Simulation summary

Task: estimate the r²SCAN result for Sc5Al2Bi in I4/mcm.
Answer: principal EFG component V_zz at the Al site -1.50 ×10²¹ V/m², asymmetry parameter η of the Al EFG tensor 0.56, magnitude of the Al quadrupole coupling constant 5.33 MHz, highest Al NQR frequency 1.51 MHz, principal EFG component V_zz at the Bi site -21.3 ×10²¹ V/m² and asymmetry parameter η of the Bi EFG tensor 0.00